Formula; Symmetry; System; Theory; Remark; e²Qq/h of ¹¹⁵In [MHz]; Voronoi atomic spin population ρ [electrons]
monoclinic IGZO (InGaZnO₄); #10; rhenium-for-gallium substitution (Re_{Ga}), Ga and Zn ordered in rows, charge +3, spin 1/2, about Cs symmetry, nucleus: In with 6 O at 2.14 to 2.38 Å, 3.74 Å from the atom with the most spin; r2SCAN on HSE06 geometries; -; 226; 0.006
bixbyite In2O3; Ia-3; Na on In's site, charge -1, spin 1/2, on the In site with 6 O at a mean 2.18 Å, about C1 symmetry, nucleus: In with 6 O at 2.15 to 2.22 Å, 4.54 Å from the atom with the most spin; DD-PBE0 on HSE06 geometries; this charge is never the stable one; 152; 0.000